Computed values

r2SCAN run on ordered Hf1.5Zr1.5C2N [P-3m1, No. 164], neutral vacancy on the zirconium sublattice (next to 3 C and 3 N), periodic cell with 36 atoms finished: average outward relaxation of the first-neighbor shell around the defect = 0.145 angstrom, largest atomic shift in the host crystal = 0.149 angstrom
r2SCAN run on Sn2PbBaO6 [Pmm2, No. 25], neutral vacancy on the oxygen sublattice (site 4 of 4), periodic cell with 40 atoms finished: average outward relaxation of the first-neighbor shell around the defect = -0.075 angstrom, largest atomic shift in the host crystal = 0.075 angstrom
r2SCAN run on ordered Mg0.5Zn0.5Se [Cm, No. 8], neutral vacancy on the selenium sublattice (site 2 of 8), periodic cell with 32 atoms finished: average outward relaxation of the first-neighbor shell around the defect = -0.165 angstrom, largest atomic shift in the host crystal = 0.814 angstrom
HSE06 run on Ba2CdTeO6 [R-3], neutral Cd-on-Ba antisite, 30-atom cell finished: average outward relaxation of the first-neighbor shell around the defect = 0.002 angstrom, largest atomic shift in the host crystal = 0.485 angstrom
HSE06 run on Sr3GeO5 [P-43m], neutral Sr vacancy, 36-atom cell finished: average outward relaxation of the first-neighbor shell around the defect = 0.250 angstrom, largest atomic shift in the host crystal = 0.416 angstrom
r2SCAN run on Al4NP3 [Amm2, No. 38], neutral vacancy on the nitrogen sublattice, periodic cell with 32 atoms finished: average outward relaxation of the first-neighbor shell around the defect = 0.408 angstrom, largest atomic shift in the host crystal = 1.172 angstrom
r2SCAN run on AlBN2 [P3m1, No. 156], neutral vacancy on the boron sublattice, periodic cell with 36 atoms finished: average outward relaxation of the first-neighbor shell around the defect = 0.041 angstrom, largest atomic shift in the host crystal = 0.373 angstrom
r2SCAN run on Pd9Y2La [P4/mmm, No. 123], neutral vacancy on the palladium sublattice (site 1 of 4), periodic cell with 24 atoms finished: average outward relaxation of the first-neighbor shell around the defect = -0.001 angstrom, largest atomic shift in the host crystal = 0.034 angstrom
r2SCAN run on AuSc5Mg4 [P4/mmm, No. 123], neutral vacancy on the scandium sublattice (site 1 of 3), periodic cell with 40 atoms finished: average outward relaxation of the first-neighbor shell around the defect = -0.168 angstrom, largest atomic shift in the host crystal = 0.171 angstrom
r2SCAN run on Cu4NiZr [F-43m, No. 216], neutral nickel-on-copper antisite defect, periodic cell with 24 atoms finished: average outward relaxation of the first-neighbor shell around the defect = -0.002 angstrom, largest atomic shift in the host crystal = 0.045 angstrom
PBEsol run on SnNi14Mn [P4/mmm, No. 123], neutral vacancy on the nickel sublattice (site 2 of 5), periodic cell with 32 atoms finished: average outward relaxation of the first-neighbor shell around the defect = -0.021 angstrom, largest atomic shift in the host crystal = 0.042 angstrom
r2SCAN run on Al2In3NP4 [Cm, No. 8], neutral vacancy on the phosphorus sublattice (next to 2 Al and 2 In), periodic cell with 30 atoms finished: average outward relaxation of the first-neighbor shell around the defect = -0.034 angstrom, largest atomic shift in the host crystal = 0.552 angstrom